Computed values

[HSE06] Ge4Si5C3 (space group Cm, #8), at 4 GPa: near-Fermi-level density of states (DOS, window half-width ≈ 0.4 eV) = 0.200 states/eV per atom
[AM05] Zr4BN3 (space group Pm-3m), at 8 GPa: mean atomic volume = 11.9 A^3/atom
[PET-OMat-S (machine-learned potential)] MgZnMo2N4 (space group P-3m1, #164), -1.2% uniaxial strain along [0001]: strain energy Es = 2.463 meV/atom, uniaxial tensile stress (negative in compression) = -6.624 GPa
[MACE-MPA-0 (machine-learned potential)] Ta4W3Ru (space group Fmmm, #69): polycrystalline transverse sound velocity = 2.589 km/s, Debye temperature from elastic wave velocities = 337.0 K
[r2SCAN] Y2PdAg (space group Fm-3m, #225): C44 = 29.29 GPa, Poisson's ratio (Hill) = 0.345, polycrystalline longitudinal elastic wave velocity vl = 4.128 km/s, polycrystalline transverse sound velocity = 2.008 km/s, Debye temperature from elastic wave velocities = 237.7 K
[LDA] V3Se2Te4 (space group P3m1), no spin (remark: doubtful: it includes the strain energy of another functional's geometry): total energy referenced to the ferromagnetically initialised calculation = -34.03 meV per V atom
[r2SCAN] Ca2Au2AsSb (space group P3m1, #156), +3% biaxial strain in the (0001) plane, other dimensions held: near-Fermi-level density of states (DOS, window half-width ≈ 0.2 eV) = 0.077 states/eV per atom, mean in-plane stress σ∥ (positive = tensile) = 5.695 GPa
[PET-MAD-S 1.6 (machine-learned potential)] MgTl2CdF6 (space group P4/mmm, #123): mean atomic volume = 15.4 A^3/atom
[r2SCAN] Li2AlBSe4 (space group I-4, #82): ΔEf = -0.94 eV/atom
[r2SCAN] MnFeCo20Ni2 (space group Amm2) (remark: doubtful): ΔEf = 0.00 eV/atom
[r2SCAN] Cu4Ag (space group I4/m): ΔEf = 0.08 eV/atom
[PBEsol] SrNi2Ga2 (space group I4/mmm, #139): ΔEf = -0.39 eV/atom